According to a learned potential, on a structure that the potential relaxed and DFT didn't, Ba2OCl2 (Ibam) has a volume after relaxation with a machine-learning interatomic potential instead of DFT of 28.29 Å³ per atom, a ΔEf with both energy and relaxation from an ML potential instead of DFT of -2.980 eV/atom and a MLIP energy above competing phases (MLIP-relaxed structure, no DFT relaxation) of 7 meV/atom.
At the r2SCAN, against HSE06's band edges level, B on Ge's site in GeSiO4 (P3121) shows an acceptor transition level relative to the valence band maximum of 2.78 eV and a trap depth of the deepest defect level, relative to the nearest band edge of 2.78 eV.
According to a hydrogen-like model (on r2SCAN+rVV10's band mass), the point defect Al_i in tetragonal As2 Cu1 Ga3 Te2 (#115) (remark: a hydrogen-like estimate) has a position of the defect's donor level below E_CBM of 0.01 eV.
At the the study of adsorption in HSE06 (starting from r2SCAN+rVV10's structures) level, the (112) surface of SrAgSn3 (I4mm) (remark: on one of two sides that nearly tie) shows an energy of adsorption of COOH from the Heyd–Scuseria–Ernzerhof (HSE06) functional of -0.74 eV and a HSE06 adsorption energy difference (COOH minus HCOO) of 0.965 eV.
At the LDA level, cubic Ge7 Pb1 (#215) shows a magnetization M of 0.0 μB/atom.
At the HSE06 level, BaMo3O10 (P21/c) shows a magnetization M of 0.0 μB/atom.
According to r2SCAN+rVV10, YOs2SiC (Cmcm) has a magnetization M of 0.0 μB/atom.
According to r2SCAN, the (211) surface of W3Ga2 (P4/mbm) has a vacuum work function of 4.6 eV.
At the r2SCAN level, K3Al2As3 (P21/m) shows a bulk elastic modulus of 20 GPa.
At the r2SCAN level, rhombohedral Fe8 Hf3 Sn1 (#160) shows a cell volume per atom of 14 Å³ per atom.
According to G0W0@r2SCAN (with r2SCAN's spin-orbit coupling added), trigonal In1 S3 Si1 (#162) has a calculated lowest direct G₀W₀ quasiparticle gap including SOC of 3.22 eV and a calculated difference between the direct and fundamental band gaps (G0W0+SOC) of 0.79 eV.
According to r2SCAN+rVV10, cubic In27 N1 P26 (#216) has a shear modulus μ of 34 GPa and a Young's modulus E of 88 GPa.